Computed values

α-AlF$_3$(11-20), reaction Al* + F* + HBr(g) → AlBr* + HF(g) at a top Al atom (originally bonded to 5 F), 1.39 nm^2 surface supercell
functional: RPBE//r2SCAN+rVV10
remark: not checked against measurements
ΔE$_{uptake}$ of the ligand: 0.42 eV

β-ZrF$_4$ (100) surface, reaction Zr(N2H4)* + N2H4(g) → Zr(N2H4)2* at a top Zr atom (originally bonded to 6 F), 1.54 nm^2 surface supercell
functional: RPBE//r2SCAN+rVV10
remark: not checked against measurements; a state may be metastable
ΔE$_{uptake}$ of the ligand: -0.26 eV

F-terminated m-ZrO$_2$(-111) (18.0 F nm⁻²), reaction ZrI* + F* + HI(g) → ZrI2* + HF(g) at a top Zr atom (originally bonded to 6 F; already out on the surface, 6.4 Å from its lattice site), rebuilt surface structure, A$_{cell}$ = 1.33 nm²
functional: RPBE//r2SCAN+rVV10
remark: not checked against measurements; a state may be metastable; the surface has many rebuilt forms, and lower ones may exist; the surface is metastable, as it has a lower form
ΔE$_{uptake}$ of the ligand: 0.48 eV

bare anatase TiO$_2$ (101) slab, reaction Ti(tfac)* + Htfac(g) → Ti(tfac)2* + H* (on O) (tfac = trifluoroacetylacetonate) at a top Ti atom (originally bonded to 5 O), 1.55 nm^2 surface supercell
functional: RPBE//r2SCAN+rVV10
remark: not checked against measurements; a state may be metastable; the last uptake includes an O atom's return to its site
ΔE$_{uptake}$ of the ligand: 0.08 eV

(10-14) facet of MnCl$_2$, reaction Mn(NH2)* + Cl* + NH3(g) → Mn(NH2)2* + HCl(g) at a top Mn atom (originally bonded to 5 Cl), 1.58 nm^2 surface supercell
functional: RPBE//r2SCAN+rVV10
remark: not checked against measurements
ΔE$_{uptake}$ of the ligand: 0.96 eV

adatom on Ni(111), reaction Ni* + CO(g) → Ni(CO)* at the added Ni atom (originally bonded to 3 Ni), 1.30 nm^2 surface supercell
functional: RPBE//r2SCAN+rVV10
remark: not checked against measurements
ΔE$_{uptake}$ of the ligand: -1.14 eV

β-phase ZrF$_4$(100) with a single added ZrF$_4$ unit, reaction Zr* + F* + Hacnac(g) → Zr(acnac)* + HF(g) (acnac = 4-iminopent-2-en-2-olate) at the added Zr atom (originally bonded to 6 F), 1.54 nm^2 surface supercell
functional: ωB97M-V//r2SCAN+rVV10
remark: not checked against measurements
ΔE$_{uptake}$ of the ligand: -0.82 eV

GaF$_3$(01-12) with a single extra GaF$_3$ formula unit, reaction Ga(C2H5)2* + F* + C2H6(g) → Ga(C2H5)3* + HF(g) at the added Ga atom (originally bonded to 6 F), 2.01 nm^2 surface supercell
functional: ωB97M-V//r2SCAN+rVV10
remark: not checked against measurements; a state may be metastable
ΔE$_{uptake}$ of the ligand: 1.80 eV

LaCl3(10-10), reaction La(OiPr)2* + Cl* + iPrOH(g) → La(OiPr)3* + HCl(g) at a top La atom (originally bonded to 8 Cl), 1.96 nm² cell
functional: RPBE//r2SCAN+rVV10
remark: not checked against measurements
ΔE$_{uptake}$ of the ligand: 1.13 eV

α-PdCl$_2$(110), reaction Pd* + Cl* + H(Me2amd)(g) → Pd(Me2amd)* + HCl(g) (Me2amd = N,N'-dimethylacetamidinate) at a top Pd atom (originally bonded to 4 Cl), 1.55 nm^2 surface supercell
functional: RPBE//r2SCAN+rVV10
remark: not checked against measurements
ΔE$_{uptake}$ of the ligand: 0.52 eV

HfF$_4$(100) with a single extra HfF$_4$ formula unit, reaction Hf* + F* + Ga(NMe2)3(g) → Hf(NMe2)* + GaF(NMe2)2(g) at the added Hf atom (originally bonded to 6 F), 1.52 nm^2 surface supercell
functional: ωB97M-V//r2SCAN+rVV10
remark: not checked against measurements
ΔE$_{uptake}$ of the ligand: 0.08 eV

CuCl(110), reaction Cu(py)* + pyridine(g) → Cu(py)2* (py = pyridine) at a top Cu atom (originally bonded to 3 Cl), 1.60 nm² cell
functional: HSE06-D3(BJ)//r2SCAN+rVV10
remark: not checked against measurements; the whole slab distorted, so it may not be the real surface
ΔE$_{uptake}$ of the ligand: -0.60 eV

bare bixbyite Y2O3(111), reaction Y(dmae)2* + Hdmae(g) → Y(dmae)3* + H* (on O) (dmae = 2-dimethylaminoethoxide) at a top Y atom (originally bonded to 5 O), 1.94 nm² cell
functional: rev-vdW-DF2//r2SCAN+rVV10
remark: not checked against measurements; a state may be metastable
ΔE$_{uptake}$ of the ligand: -1.69 eV

(10-14) facet of MgCl$_2$, reaction Mg(CNCH3)* + CNCH3(g) → Mg(CNCH3)2* at a top Mg atom (originally bonded to 5 Cl), 1.56 nm^2 surface supercell
functional: HSE06-D3(BJ)//r2SCAN+rVV10
remark: not checked against measurements; a state may be metastable
ΔE$_{uptake}$ of the ligand: -0.52 eV

amorphous HfOF$_2$ model, reaction Hf* + pyridine(g) → Hf(py)* (py = pyridine) at a top Hf atom (originally bonded to 6 F), 1.39 nm^2 surface supercell
functional: r2SCAN+rVV10
remark: not checked against measurements; a state may be metastable; one site of one small amorphous model
ΔE$_{uptake}$ of the ligand: -1.39 eV

uncovered amorphous Al$_2$O$_3$ surface, reaction AlCl3(CO)* + CO(g) → AlCl3(CO)2* at a top Al atom (originally bonded to 3 O), 1.11 nm^2 surface supercell
functional: r2SCAN+rVV10
remark: not checked against measurements; a state may be metastable; one patch of a glass that a learned potential made
ΔE$_{uptake}$ of the ligand: 0.24 eV